According to LAK on r2SCAN geometries, an O atom (bonded to 3 Ga; 3.73 Å from the defect) at interstitial H (charge -1; as H on metal; nearest metals Ga at 1.5 Å, In at 2.7 Å, Ga at 2.8 Å, Ga at 3.5 Å and Ga at 3.6 Å) in non-crystalline In-Ga oxide of metal composition In:Ga = 1:2 (remark: such values missed their lab check; a learned potential made the glass; usually not the lowest form at this charge; includes a lasting rearrangement of the glass) has a quadrupole coupling C_Q of ¹⁷O of 4.25 MHz.

According to HSE06 on r2SCAN geometries, an O atom (bonded to 3 Ga at 1.84 to 1.89 Å) in non-crystalline Ga-Zn oxide of metal composition Ga:Zn = 5:1 (defect-free, quenched sample 4) (remark: such values missed their lab check; a learned potential made the glass) has a quadrupole coupling C_Q of ¹⁷O of 5.68 MHz.

According to HSE06 on r2SCAN geometries, an O atom (bonded to 2 In and 1 Ga; 3.07 Å from the defect) at an O vacancy (charge +2; the missing O was bonded to 3 In and 1 Zn; nearest metals In at 2.3 Å, In at 2.3 Å, Zn at 2.5 Å, In at 2.5 Å and Ga at 3.4 Å) in amorphous In-Ga-Zn oxide (In:Ga:Zn = 3:2:1) (remark: such values missed their lab check; a learned potential made the glass; includes a lasting rearrangement of the glass) has a quadrupole coupling C_Q of ¹⁷O of 5.34 MHz.

According to HSE06 on r2SCAN geometries, an O atom (bonded to 3 Ga at 1.81 to 1.92 Å) in non-crystalline Ga-Zn oxide of metal composition Ga:Zn = 2:1 (defect-free, quenched sample 8) (remark: such values missed their lab check; a learned potential made the glass) has a quadrupole coupling C_Q of ¹⁷O of 6.12 MHz.